harmonic transition-state theory on rev-vdW-DF2 gives the reaction Al(N(CH3)2)3* + TiI4* → Al(N(CH3)2)3I* + TiI3* on Al-terminated γ-TiAl(110) (remark: this method missed its lab check on barriers; the program warned about an electronic state; close to its periodic image, so may depend on the cell's size) a log10 of the reverse rate constant in s⁻¹ at 300 °C, per site at unit coverages of 3.4.
harmonic transition-state theory on rev-vdW-DF2 gives the reaction Mo(CH2CHCH2)Cp(CO)* → Mo(CH2CHCH2)(Cp)* + CO* on Mo(111) (remark: this method missed its lab check on barriers; a lower minimum than the products' lies just after the saddle) a log10 of the reverse rate constant in s⁻¹ at 300 °C, per site at unit coverages of 9.8.
harmonic transition-state theory on optB88-vdW//rev-vdW-DF2 gives decomposition of adsorbed CH3C to adsorbed CH3 and adsorbed atomic carbon on Co/Si-terminated CoSi(100) (remark: the same calculation in rev-vdW-DF2 missed its lab check on barriers; the surface itself rearranges) a log10 of the reverse rate constant in s⁻¹ at 300 °C, per site at unit coverages of 2.8.
harmonic transition-state theory on r²SCAN+rVV10//rev-vdW-DF2 predicts that AlFI(a) → AlF(a) + I(a) on RhAl(110)-Al/Rh (remark: the same calculation in rev-vdW-DF2 missed its lab check on barriers; DFT didn't follow the whole path) has a log10 of the reverse rate constant in s⁻¹ at 300 °C, per site at unit coverages of 6.3.
harmonic transition-state theory on RPBE//rev-vdW-DF2 gives the formation of 2 O* from O2* on the Si-terminated (112) facet of tetragonal MoSi2 initially covered by 7.3 O adatoms per nm² (surface cell area 1.24 nm²) (remark: the surface itself rearranges; the layer rearranges into a lower form than its reference; the layer has a lower arrangement that the search missed; counts from the reactant's rearranged layer; the top may be too high, as its layer is in a higher form than the reactant's; may include a further rebuilding of the surface) a log10 of the reverse rate constant in s⁻¹ at 300 °C, per site at unit coverages of -41.2.
harmonic transition-state theory on RPBE//rev-vdW-DF2 gives the reaction TiCpCl* → TiCl* + (Cp)* on Si-terminated C49-TiSi2(021) (axes a < c < b) (remark: the barrier may be far too high, as the path may not begin at the reactant's lowest pose; DFT didn't follow the whole path) a log10 of the reverse rate constant in s⁻¹ at 300 °C, per site at unit coverages of 10.7.
harmonic transition-state theory on r²SCAN+rVV10//rev-vdW-DF2 gives I transfer from Al(CH3CH(CH2)CH3)3I* to the Al/Sc-terminated Al3Sc(111) surface to give Al(CH3CH(CH2)CH3)3* and I* (remark: the same calculation in rev-vdW-DF2 missed its lab check on barriers) a log10 of the reverse rate constant in s⁻¹ at 300 °C, per site at unit coverages of 6.8.
harmonic transition-state theory on RPBE//rev-vdW-DF2 gives SiClF(a) → SiF(a) + Cl(a) on Ti5Si3(0001)-Si/Ti (remark: its magnetic state may differ from rev-vdW-DF2's; the program warned about an electronic state; the barrier may be too low, as DFT didn't follow the whole path) a log10 of the reverse rate constant in s⁻¹ at 300 °C, per site at unit coverages of 2.8.
harmonic transition-state theory on RPBE//rev-vdW-DF2 gives the reaction Ni(tmeda)Cl2* + AlI2* → Ni(tmeda)Cl* + AlClI2* on Al/Ni-terminated NiAl(110) (tmeda: tetramethylethylenediamine) (remark: a pose with a barely broken bond is lower; further bonds break past the saddle) a log10 of the reverse rate constant in s⁻¹ at 300 °C, per site at unit coverages of 4.0.
harmonic transition-state theory on optB88-vdW//rev-vdW-DF2 predicts that the reaction Ti(NH3)I3* → TiI3* + NH3* on N/Ti-terminated TiN(100) (remark: the same calculation in rev-vdW-DF2 missed its lab check on barriers; the saddle has no imaginary mode on a rigid slab; a lower minimum than the products' lies just after the saddle) has a log10 of the reverse rate constant in s⁻¹ at 300 °C, per site at unit coverages of 10.0.
harmonic transition-state theory on r²SCAN+rVV10//rev-vdW-DF2 predicts that the reaction Ir(Me-amd)* + H* → Ir* + HMe-amd* on Si-terminated IrSi(011) (axes b < a < c) (HMe-amd: N,N'-dimethylacetamidine, Me-amd: N,N'-dimethylacetamidinate) (remark: the same calculation in rev-vdW-DF2 missed its lab check on barriers; the saddle is only one stage's, and another may be higher; DFT didn't follow the whole path) has a log10 of the reverse rate constant in s⁻¹ at 300 °C, per site at unit coverages of 9.2.
harmonic transition-state theory on RPBE//rev-vdW-DF2 predicts that AlH(CH3)(a) → Al(CH3)(a) + H(a) on CoAl(110)-Al/Co has a log10 of the reverse rate constant in s⁻¹ at 300 °C, per site at unit coverages of 12.0.
harmonic transition-state theory on optB88-vdW//rev-vdW-DF2 gives the dissociation of adsorbed Ti(C2H4)Br3 into adsorbed TiBr3 and C2H4 on the Al-terminated Al3Ti(110) surface (remark: the same calculation in rev-vdW-DF2 missed its lab check on barriers; the program warned about an electronic state) a log10 of the reverse rate constant in s⁻¹ at 300 °C, per site at unit coverages of 11.7.
harmonic transition-state theory on rev-vdW-DF2 predicts that the reaction Mo(NH3)Br2* → MoBr2* + NH3* on Mo/N-terminated β-Mo2N(001) (remark: this method missed its lab check on barriers; the program warned about an electronic state) has a log10 of the reverse rate constant in s⁻¹ at 300 °C, per site at unit coverages of 5.6.
harmonic transition-state theory on rev-vdW-DF2 gives the reaction AlF* + H* → Al* + HF* on Al-terminated RuAl(100) (remark: this method missed its lab check on barriers; a lower path, on which other bonds change too, may exist) a log10 of the reverse rate constant in s⁻¹ at 300 °C, per site at unit coverages of 9.1.
harmonic transition-state theory on optB88-vdW//rev-vdW-DF2 predicts that the reaction AlHCl2* → AlCl2* + H* on Al/Ir-terminated IrAl(110) (remark: the same calculation in rev-vdW-DF2 missed its lab check on barriers) has a log10 of the reverse rate constant in s⁻¹ at 300 °C, per site at unit coverages of 11.3 and a log10 of the reactive sticking coefficient at 300 °C of 0.0.